DFT results

- CaTi2N3 (Immm), (010) surface: RPBE carbon adsorption energy calculated with the RPBE functional 2.60 eV
- VFe3Al2 (P-3m1), (10-12) surface: RPBE carbon adsorption energy calculated with the RPBE functional 1.01 eV, oxygen adsorption energy calculated with the RPBE functional -1.33 eV, DFT-RPBE ΔΔE_ads(C − O) 2.34 eV